Simulation summary

TASK gives an ultrathin sheet of ordered HfS<sub>1.5</sub>Se<sub>0.5</sub> an electron affinity (EA) of 4.59 eV.
rVV10 predicts that an ultrathin sheet of ordered GeS<sub>0.5</sub>Te<sub>0.5</sub> (Pmc2<sub>1</sub>, no. 26) (4 layers) (remark: doubtful) has an electron affinity (EA) of 3.71 eV.
HSE06 predicts that the (11-20) surface of SrMg<sub>2</sub>As<sub>2</sub> (P-3m1, no. 164) (17.6 Å film) has an electron affinity (EA) of 2.67 eV.
SCAN+rVV10 predicts that the (100) surface of Ga<sub>3</sub>NP<sub>2</sub> (I-4m2, no. 119) (7.3 Å film) has an electron affinity (EA) of 4.55 eV.
MS-B86bl predicts that the (100) surface of SrSnS2 (Pmn21) (10.4 Å film) has an electron affinity (EA) of 2.96 eV.
r2SCAN+rVV10 gives a sheet of HfW2O8 (P-3m1) (3 layers) an electron affinity (EA) of 5.17 eV.
LAK predicts that the (11-20) surface of AuCuF<sub>6</sub> (R-3, no. 148) (10.6 Å film) has an electron affinity (EA) of 8.56 eV.
r2SCAN predicts that the (110) surface of ZnHfN<sub>2</sub> (I-42d, no. 122) (8.3 Å film) has an electron affinity (EA) of 2.52 eV.
MGGAC predicts that the (100) surface of ordered Mg<sub>0.5</sub>Cd<sub>0.5</sub>S<sub>0.5</sub>Se<sub>0.5</sub> (Pmn2<sub>1</sub>, no. 31) (4.2 Å film) has an electron affinity (EA) of 3.08 eV.
LDA predicts that the (110) surface of Cd<sub>2</sub>OSe (I-42d, no. 122) (3.9 Å film) has an electron affinity (EA) of 4.30 eV.
PBEsol gives the (100) surface of CsGeTaS<sub>5</sub> (P-1, no. 2) (13.2 Å film) an electron affinity (EA) of 4.04 eV.
r2SCAN+rVV10 predicts that the (010) surface of double perovskite lanthanum zinc titanate (8.4 Å film) has an electron affinity (EA) of 2.69 eV.
LDA predicts that the (110) surface of HfSnS<sub>3</sub>Se (Imm2, no. 44) (10.4 Å film) has an electron affinity (EA) of 5.21 eV.
PBEsol gives the (11-20) surface of CdIn<sub>4</sub>As<sub>4</sub>Se (R3m, no. 160) (8.6 Å film) an electron affinity (EA) of 4.16 eV.
r2SCAN gives the (100) surface of sodium tetraiodoaluminate (NaAlI<sub>4</sub>) (I-4, no. 82) (10.7 Å film) an electron affinity (EA) of 2.35 eV.
r2SCAN gives the (010) surface of neodymium dioxide (NdO<sub>2</sub>) (C2/m, no. 12) (4.0 Å film) an electron affinity (EA) of 2.15 eV.